Simulation summary

r²SCAN gives filled skutterudite PrFe4P12 (310) (NSP calculation) a surface energy of 1.65 J/m2.

r²SCAN predicts that rock-salt SnAs (111) has a surface energy of 0.30 J/m2.

r²SCAN gives rhombohedral LiMgF3 (02-21) (No. 161) a surface energy of 0.94 J/m2.

r²SCAN+rVV10 predicts that tetragonal Hf2Ag (001) (No. 139) has a surface energy of 1.73 J/m2.